Computed values

crystal, system, functional, remark, result
amorphous phase of In-Ga-Zn-O with 5:1:3 cation stoichiometry, "Zn atom (bonded to 3 O; to 4 O without the defect; 1.67 Å from the defect) at an O vacancy (charge 0; the missing O was bonded to 1 Ga and 2 Zn; nearest metals Ga at 1.6 Å, Zn at 1.7 Å, Zn at 1.7 Å, Zn at 3.0 Å and Zn at 3.2 Å)", LAK on r2SCAN geometries, such values missed their lab check; a learned potential made the glass, C_Q (e²qQ/h) of ⁶⁷Zn -13.6 MHz
amorphous In-Zn oxide (In:Zn = 1:3), "Zn atom (bonded to 4 O; 3.44 Å from the defect) at an O vacancy holding one H (charge -1; as H on metal; the missing O was bonded to 2 In and 2 Zn; nearest metals Zn at 1.8 Å, In at 2.0 Å, In at 2.3 Å, Zn at 2.4 Å and Zn at 3.3 Å)", LAK on r2SCAN geometries, "such values missed their lab check; a learned potential made the glass; it may ionize in a larger cell; metals trap two of the electrons, and in HSE06 such forms are almost never as stable as charge +1", C_Q (e²qQ/h) of ⁶⁷Zn -17.1 MHz
amorphous InGaZnO4, "Zn atom (bonded to 4 O; to 5 O without the defect; 2.42 Å from the defect) at an O vacancy (charge 0; the missing O was bonded to 1 In, 1 Ga and 1 Zn; nearest metals Ga at 1.8 Å, In at 2.1 Å, Zn at 2.4 Å, Ga at 2.8 Å and Ga at 3.2 Å)", LAK on r2SCAN geometries, such values missed their lab check; a learned potential made the glass; it may ionize in a larger cell, C_Q (e²qQ/h) of ⁶⁷Zn 42.4 MHz
amorphous phase of In-Ga-Zn-O with 1:3:6 cation stoichiometry, "Zn atom (bonded to 5 O; 3.30 Å from the defect) at an O vacancy holding two H (charge +2; as one H on metal and a hydroxyl; the missing O was bonded to 1 In, 1 Ga and 1 Zn; nearest metals Ga at 2.1 Å, Zn at 2.5 Å, In at 2.7 Å, Zn at 3.3 Å and Ga at 3.5 Å)", HSE06 on r2SCAN geometries, such values missed their lab check; a learned potential made the glass, C_Q (e²qQ/h) of ⁶⁷Zn 22.7 MHz
amorphous In-Ga-Zn oxide (In:Ga:Zn = 5:1:6), "Zn atom (bonded to 4 O; 2.41 Å from the defect) at interstitial H (charge -1; as a hydroxyl; nearest metals Zn at 2.4 Å, Zn at 2.5 Å, In at 2.7 Å, Zn at 2.9 Å and Zn at 3.3 Å)", r²SCAN, "such values missed their lab check; a learned potential made the glass; it may ionize in a larger cell; metals trap two of the electrons, and in HSE06 such forms are almost never as stable as charge +1", C_Q (e²qQ/h) of ⁶⁷Zn 18.0 MHz; electric-field-gradient (EFG) asymmetry η 0.19
amorphous phase of In-Ga-Zn-O with 1:1:2 cation stoichiometry, "Zn atom (bonded to 4 O at 1.97 to 2.08 Å), melt-quench model no. 4, without defects", LAK on r2SCAN geometries, such values missed their lab check; a learned potential made the glass, C_Q (e²qQ/h) of ⁶⁷Zn -18.7 MHz
amorphous In-Ga-Zn oxide (In:Ga:Zn = 1:3:2), "Zn atom (bonded to 4 O; 3.16 Å from the defect) at an O vacancy holding two H (charge 0; as two H on metals; the missing O was bonded to 2 Ga and 1 Zn; nearest metals Ga at 1.9 Å, Ga at 2.0 Å, Zn at 2.2 Å, Ga at 3.1 Å and Ga at 3.2 Å)", LAK on r2SCAN geometries, such values missed their lab check; a learned potential made the glass, C_Q (e²qQ/h) of ⁶⁷Zn 24.9 MHz
a-Ga-Zn-O (cation ratio Ga:Zn = 1:1), "Zn atom (bonded to 4 O; 2.57 Å from the defect) at interstitial H (charge -1; as a hydroxyl; nearest metals Zn at 2.5 Å, Ga at 2.6 Å, Zn at 2.6 Å, Zn at 2.6 Å and Zn at 2.6 Å)", r²SCAN, "such values missed their lab check; a learned potential made the glass; it may ionize in a larger cell; metals trap two of the electrons, and in HSE06 such forms are almost never as stable as charge +1; includes a lasting rearrangement of the glass", C_Q (e²qQ/h) of ⁶⁷Zn -37.9 MHz; electric-field-gradient (EFG) asymmetry η 0.42